Formula	Space group	Theory	Result
triclinic Li3MgBeAl7Sb4Te8	No. 1	DFT-HSE06	bandgap calculated with spin–orbit coupling (SOC) 1.71 eV
monoclinic Zr22TaNbO24N16	No. 6	r2SCANh	bandgap calculated with spin–orbit coupling (SOC) 1.24 eV; ρ_calc 5.31 g/cm³; ΔE vs. competing phases 56 meV/atom